DFT results

With TASK on r2SCAN geometries, we obtain for 3C-SiC (F-43m) with In on 0.926% of the C sites (4.5×10²⁰ cm⁻³) (periodic array of neutral dopants, at the undoped r2SCAN lattice, no spin-orbit coupling) (remark: not checked against measurements) a theoretical mean energy of the majority-spin In p level in the gap (above the valence band edge) of 1.33 eV, a theoretical bottom of the majority-spin In p level in the gap (above the valence band edge) of 1.28 eV, a theoretical top of the majority-spin In p level in the gap (above the valence band edge) of 1.38 eV, a filling of the majority-spin In p level in the gap of 100 % and a share on In of the majority-spin In p level in the gap of 31 %.